- ZnCd3Se4 (space group No. 215), neutral selenium-site vacancy (VSe), Se-rich: HSE formation energy 2.96 eV
- Ru12Sc2P7 (space group No. 174): r²SCAN atomic volume 13.8 A^3/atom
- defect chalcopyrite mercury gallium selenide(100) slab: r2SCAN+rVV10 depth of the conduction band minimum below the vacuum level in semilocal DFT 5.05 eV, depth of the valence band maximum below the vacuum level in semilocal DFT 6.46 eV
- Sr2Bi (space group I4/mmm), (112) surface: r²SCAN γ_surf 0.52 J m⁻²